Calculated properties

B2HfOsReTa2 [No. 38]
functional: DFT-r2SCAN
shear modulus: 186 GPa
Young's modulus: 458 GPa

lithium antimonide (LiSb2) [No. 225]
functional: r2SCAN+rVV10
bulk modulus: 50 GPa

GePbSeTe [No. 160]
functional: DFT-HSE06
calculated least direct gap: 1.01 eV

AgGe2SbTe4 [No. 166]
functional: DFT-r2SCAN
density: 6.62 g/cm³
energy above competing phases: 62 meV/atom
cohesive energy: 2.82 eV/atom